Compound; Case; Functional; Remark; Result
amorphous SiO₂ film surface with an areal OH density of 4.1/nm²; "reaction O-H* + Zr(NMe2)4 → O-Zr(NMe2)3* + HNMe2 (Zr(NMe2)4 = tetrakis(dimethylamido)zirconium) at a full inhibitor layer of acetic acid (bound by AcOH + OH* → C2H3O2* + H2O; 3.4 per nm²), 1.45 nm² cell, gas at 10 Pa"; transition-state theory on HSE06-D3(BJ)//r2SCAN+rVV10; "not checked against measurements; from a constrained structure, not a true saddle; one patch of a glass that a learned potential made; the slab has a lower form; with estimated vibrations"; "log10 of the net rate per site in s⁻¹, ignoring competing reactions (150 °C) -8.9; log10 of the net rate per site in s⁻¹, ignoring competing reactions (250 °C) -8.2; log10 of the net rate per site in s⁻¹, ignoring competing reactions (350 °C) -7.7"
amorphous Si3N4 with 4.3 NH2 and 4.3 NH per nm²; "reaction Ru(tmm)(CO)3 → Ru(tmm)(CO)2* + CO (Ru(tmm)(CO)3 = tricarbonyl(trimethylenemethane)ruthenium) at a full inhibitor layer of CF3COOH (bound by CF3COOH + NH2* → C2O2F3* + NH3; 3.4 per nm²), 1.16 nm² cell, gas at 10 Pa"; transition-state theory on HSE06-D3(BJ)//r2SCAN+rVV10; "not checked against measurements; its edge-sharing tetrahedra may be unusually reactive; one patch of a glass that a learned potential made; the slab has a lower form; with estimated vibrations"; "log10 of the net rate per site in s⁻¹, ignoring competing reactions (150 °C) -24.5; log10 of the net rate per site in s⁻¹, ignoring competing reactions (250 °C) -19.9; log10 of the net rate per site in s⁻¹, ignoring competing reactions (350 °C) -16.7"
pristine Ru(0001); "reaction Ru(dmbd)(CO)3 → Ru(dmbd)(CO)2* + CO* (Ru(dmbd)(CO)3 = tricarbonyl(2,3-dimethylbutadiene)ruthenium) at a full inhibitor layer of butylphosphonic acid (bound by BuPO3H2 → PC4H10O3* + ½ H2; 5.7 per nm²), less one molecule per cell,, 1.57 nm² cell, gas at 10 Pa"; transition-state theory on r2SCAN+rVV10; "not checked against measurements; from a constrained structure, not a true saddle; the final products' energy is unknown; the reference layer relaxed to a lower form; the top may be a constrained point on the way into the layer; with estimated vibrations"; "log10 of the net rate per site in s⁻¹, ignoring competing reactions (150 °C) -32.7; log10 of the net rate per site in s⁻¹, ignoring competing reactions (250 °C) -26.9; log10 of the net rate per site in s⁻¹, ignoring competing reactions (350 °C) -23.0"
amorphous Al₂O₃ film surface with an areal OH density of 7.2/nm²; "reaction [C8H17S]* + MoCl5 → Cl* + [C8H17S]MoCl4 at a full inhibitor layer of 1-octanethiol (bound by OctSH + OH* → C8H17S* + H2O; 4.5 per nm²), 1.11 nm² cell, gas at 10 Pa"; transition-state theory on r2SCAN+rVV10; "not checked against measurements; from a constrained structure, not a true saddle; one patch of a glass that a learned potential made; the separated products may be too high; the slab has a lower form; the top may be a constrained point on the way into the layer; with estimated vibrations"; "log10 of the net rate per site in s⁻¹, ignoring competing reactions (250 °C) -3.2; log10 of the net rate per site in s⁻¹, ignoring competing reactions (400 °C) -2.6; log10 of the net rate per site in s⁻¹, ignoring competing reactions (550 °C) -2.2"
pristine Pt(111); "reaction RuCpEt(CO)2 → C9H9O2Ru* + H* (by C-H scission; RuCpEt(CO)2 = dicarbonyl(cyclopentadienyl)(ethyl)ruthenium), 1.07 nm² cell, gas at 10 Pa"; transition-state theory on r2SCAN+rVV10; "this method missed its lab check on sticking probabilities; assumes that the H is carried off; its electronic state is in doubt; with estimated vibrations"; "log10 of the net rate per site in s⁻¹, ignoring competing reactions (150 °C) 4.2; log10 of the net rate per site in s⁻¹, ignoring competing reactions (250 °C) 4.2; log10 of the net rate per site in s⁻¹, ignoring competing reactions (350 °C) 4.1; log10 of the net rate per site in s⁻¹, ignoring competing reactions (450 °C) 4.1"
amorphous HfO₂ film surface with an areal OH density of 6.7/nm²; reaction BCl3 → BCl2* + Cl*, 1.19 nm² cell, gas at 10 Pa; transition-state theory on rev-vdW-DF2//r2SCAN+rVV10; "this method missed its lab check on sticking probabilities; includes a surface proton's move; one patch of a glass that a learned potential made; other bonds change too; the product can fall back, so it assumes a further step that takes 1 s"; "log10 of the net rate per site in s⁻¹, ignoring competing reactions (150 °C) -0.9; log10 of the net rate per site in s⁻¹, ignoring competing reactions (250 °C) -0.6; log10 of the net rate per site in s⁻¹, ignoring competing reactions (350 °C) -0.4; log10 of the net rate per site in s⁻¹, ignoring competing reactions (450 °C) -0.5"
bare W(110); "reaction [S]* + Mo(NtBu)2(NMe2)2 → NMe2* + [S]Mo(NtBu)2(NMe2)* (Mo(NtBu)2(NMe2)2 = bis(tert-butylimido)bis(dimethylamido)molybdenum) at a full inhibitor layer of butanethiol (bound by BuSH → C4H9* + S* + ½ H2; 2.7 per nm²), 1.48 nm² cell, gas at 10 Pa"; transition-state theory on rev-vdW-DF2//r2SCAN+rVV10; "not checked against measurements; an unconfirmed saddle; the product can fall back, so it assumes a further step that takes 1 s; the separated products may be too high; with estimated vibrations"; "log10 of the net rate per site in s⁻¹, ignoring competing reactions (150 °C) -26.4; log10 of the net rate per site in s⁻¹, ignoring competing reactions (250 °C) -25.1; log10 of the net rate per site in s⁻¹, ignoring competing reactions (350 °C) -24.2"
amorphous TiO2 with 4.1 OH per nm²; reaction O-H* + SiMe2(NMe2)2 → O-SiMe2(NMe2)* + HNMe2 (SiMe2(NMe2)2 = bis(dimethylamino)dimethylsilane), 1.46 nm² cell, gas at 10 Pa; transition-state theory on HSE06-D3(BJ)//r2SCAN+rVV10; "r2SCAN+rVV10 missed its lab check on sticking probabilities; one patch of a glass that a learned potential made; the saddle may be that of another motion"; "log10 of the net rate per site in s⁻¹, ignoring competing reactions (150 °C) 4.3; log10 of the net rate per site in s⁻¹, ignoring competing reactions (250 °C) 3.4; log10 of the net rate per site in s⁻¹, ignoring competing reactions (350 °C) 2.0; log10 of the net rate per site in s⁻¹, ignoring competing reactions (450 °C) 1.1"
Si(100)-(2×1), with one Cl on each dimer atom; reaction Cl* + Si2H6 → SiH3* + SiH3Cl, 1.18 nm² cell, gas at 10 Pa; transition-state theory on ωB97M-V//r2SCAN+rVV10; "r2SCAN+rVV10 missed its lab check on sticking probabilities; a higher saddle may lie on the way; a lower, reacted state exists; the saddle covers only part of the step; with estimated vibrations"; "log10 of the net rate per site in s⁻¹, ignoring competing reactions (150 °C) -25.2; log10 of the net rate per site in s⁻¹, ignoring competing reactions (250 °C) -20.3; log10 of the net rate per site in s⁻¹, ignoring competing reactions (350 °C) -16.9; log10 of the net rate per site in s⁻¹, ignoring competing reactions (450 °C) -14.5"
bare TiN(100); "reaction [C2H5O]* + Ru(PhEt)(Et-chd) → [C2H5O]Ru(PhEt)* + Et-chd (Ru(PhEt)(Et-chd) = (1-ethyl-1,4-cyclohexadiene)(ethylbenzene)ruthenium) at a full inhibitor layer of ethanol (bound by EtOH → C2H5O* + ½ H2; 6.7 per nm²), less one molecule per cell,, 1.78 nm² cell, gas at 10 Pa"; transition-state theory on rev-vdW-DF2//r2SCAN+rVV10; "not checked against measurements; from a constrained structure, not a true saddle; its electronic state is in doubt; the final products' energy is unknown; with estimated vibrations"; "log10 of the net rate per site in s⁻¹, ignoring competing reactions (150 °C) -45.0; log10 of the net rate per site in s⁻¹, ignoring competing reactions (250 °C) -36.7; log10 of the net rate per site in s⁻¹, ignoring competing reactions (350 °C) -31.0"
pristine Mo(110); "reaction Mo(NtBu)2(NMe2)2 → Mo(NtBu)2(NMe2)* + NMe2* (Mo(NtBu)2(NMe2)2 = bis(tert-butylimido)bis(dimethylamido)molybdenum) at a full inhibitor layer of 3-hexyne (bound by hexyne → C6H9* + ½ H2; 3.3 per nm²), less one molecule per cell,, 1.54 nm² cell, gas at 10 Pa"; transition-state theory on rev-vdW-DF2//r2SCAN+rVV10; "not checked against measurements; a product has no bond to the surface, and might desorb; from a constrained structure, not a true saddle; with estimated vibrations"; "log10 of the net rate per site in s⁻¹, ignoring competing reactions (150 °C) -33.2; log10 of the net rate per site in s⁻¹, ignoring competing reactions (250 °C) -28.3; log10 of the net rate per site in s⁻¹, ignoring competing reactions (350 °C) -24.9"